First-principles data

HSE06+D3 predicts that C2H6N10O2 in P-1 (at 4.5 GPa) has a computed direct band gap of 4.427 eV. DFT (r2SCAN) gives rhombohedral Ga₇P₄Sb₃ in R3m (+0.75% biaxial strain parallel to (11-20)) an ε_⊥ (normal to the (11-20) plane) of -0.466 %. SevenNet-l3i5+D3(BJ) (machine-learned potential) predicts that triclinic C₁₆H₂₂Br₆F₂Sb₂Sn in P-1 has a lowest Γ-point phonon frequency excluding acoustic modes (imaginary reported as negative) of 26.39 cm^-1. DFT (r2SCAN) predicts that orthorhombic Ti₃MoGa₂ in Cmmm has a near-Fermi-level density of states (DOS, window half-width ≈ 0.2 eV) of 0.355 states/eV per atom, a Voigt–Reuss–Hill shear modulus of 72.71 GPa, a VRH-averaged elastic modulus E of 187.5 GPa, a ν_VRH of 0.290, a polycrystalline longitudinal sound velocity of 6.041 km s⁻¹ and a S-wave velocity of the polycrystalline material of 3.287 km s⁻¹. DFT (r2SCAN) predicts that tetragonal MnCu₄Hg₅ in P4/mmm (-2.4% biaxial strain parallel to (001)) has an ε_⊥ (normal to the (001) plane) of 3.749 %. DFT (PBEsol) predicts that ScAl6GaN8 in P3m1 (+3.6% uniaxial strain along [0001]) has a median optical excitation energy of 7.554 eV, an elastic strain energy of 12.87 meV atom⁻¹ and a longitudinal stress in uniaxial tension (+) or compression (−) of 10.78 GPa. PET-OMat-S (machine-learned potential) predicts that tetragonal PbZn₄Se₅ in I-4m2 (remark: without LO-TO splitting) has an ω_max(Γ) of 219 cm^-1. DFT (r2SCAN) gives hexagonal MoRu₃Co₂ in P-6m2 a magnetic moment of 0.7 μ_B/atom. SCAN gives Sr2RhCoSi2 in P-4m2 a near-Fermi-level density of states (DOS, window half-width ≈ 0.2 eV) of 0.480 states/eV per atom. DFT (r2SCAN) predicts that tetragonal Ca₂OPo in P4/nmm (remark: doubtful) has a hole effective mass m_h* harmonically averaged over directions of 0.642 mₑ. hybrid DFT (HSE06) gives orthorhombic Cd₃HgTe₄ in Amm2 a unit-cell edge length a of 4.643 angstrom, a b lattice parameter of 9.278 angstrom, a lattice parameter c of 13.12 angstrom, a theoretical density of 6.158 g cm⁻³ and a mean nearest-neighbor separation of 2.841 angstrom. DFT (PBEsol) predicts that cubic TiMnRuAl in F-43m (UUDD spin arrangement) has a maximum site-projected spin moment of 1.852 μB, an E − E(FM start) of 56.60 meV per Mn atom and a near-Fermi-level density of states (DOS, window half-width ≈ 0.4 eV) of 0.939 states/eV per atom.